ordered Sn0.5Si6.5C (P-42m) was studied in DFT (PBEsol), where its DOS within ~0.4 eV of E_F equals 0.158 states/eV per atom, its shear modulus (VRH average) equals 60.70 GPa, its Hill Young's modulus E_H equals 152.3 GPa, its elastic constant C11 equals 166.5 GPa, its elastic constant C12 equals 73.14 GPa and its elastic constant C13 equals 72.26 GPa.
Nb11W (Immm) was studied in HISS, where its DOS within ~0.4 eV of E_F equals 1.024 states/eV per atom.
Within vdW-DF2, In3N2Sb (P31m) (uniaxially strained by +2% along [0001], zero transverse strain) is found to have a DOS within ~0.4 eV of E_F of 0.240 states/eV per atom.
Within r2SCAN meta-GGA, Mo3GaC2 (P63/mmc) is found to have a DOS within ~0.4 eV of E_F of 0.665 states/eV per atom.
MoO5Ta (P4/nmm) was studied in mBEEF, where its DOS within ~0.4 eV of E_F equals 0.378 states/eV per atom.
AgFe2GaTe4 (Fmm2) was studied in BEEF-vdW (remark: not the ground state), where its DOS within ~0.4 eV of E_F equals 0.874 states/eV per atom, its spin polarization near the Fermi level equals -44.40 % and its largest on-site spin moment equals 2.863 μB.
YMn3Ga9 (C2/m) (+3% uniaxial strain along [001], other dimensions held) was studied in DFT (PBEsol), where its DOS within ~0.4 eV of E_F equals 0.636 states/eV per atom, its spin polarization near the Fermi level equals -16.59 %, its largest on-site spin moment equals 1.878 μB and its uniaxial stress (+ tensile, − compressive) equals 4.697 GPa.
CoIn2 (Fddd) was studied in HSE06 hybrid DFT, where its DOS within ~0.4 eV of E_F equals 0.448 states/eV per atom.
NbS6Te2W3 (Imm2) (in the W3VS6Te2 lattice) was studied in HSE06+D3(BJ), where its DOS within ~0.4 eV of E_F equals 0.201 states/eV per atom.
Within DFT-LDA, Se8Ta3W (P-6m2) is found to have a DOS within ~0.4 eV of E_F of 0.527 states/eV per atom.
GePb7Sn8 (P-4) (-0.8% (110) biaxial strain) was studied in r2SCAN meta-GGA, where its DOS within ~0.4 eV of E_F equals 0.164 states/eV per atom and its direction-averaged in-plane stress σ_ip (positive for tension) equals -0.515 GPa.
Within HSE06 hybrid DFT, Ag3BaGa4PdSr (I212121) is found to have a DOS within ~0.4 eV of E_F of 0.429 states/eV per atom.